Computed values

O_i near the a-La2O3/a-SiO2 interface, layer: amorphous La2O3, distance from interface 1: 3.2 Å, bonded atoms: 4 La + 1 O (charge +2), 4 La (charge -2) by HSE06 (remark: one site in one model; shallow levels aren't counted; includes a wider rearrangement of the stack; the defect moves or rebonds away from this site; its depth differs with its charge) -> stable charge state q at E_F = E_V (amorphous La2O3) 2 e, equilibrium charge state at E_F = E_C in a-La2O3 -2 e